Computed values

We ran r²SCAN on a Ga atom (neighbours O at 1.79, 1.85 and 1.89 Å; H at 1.61 Å; nearest metal Ga at 2.99 Å; 1.61 Å from the defect) at an O vacancy holding one H (charge +1; as H on metal; the missing O was bonded to 1 In, 1 Ga and 2 Zn; nearest metals Ga at 1.9 Å, Zn at 2.3 Å, Zn at 2.4 Å, In at 2.5 Å and Zn at 3.2 Å) in amorphous InGaZnO4 (remark: such values missed their lab check; a learned potential made the glass) and found that its nuclear quadrupole coupling constant C_Q of ⁷¹Ga is -15.5 MHz and its electric field gradient asymmetry parameter is 0.77.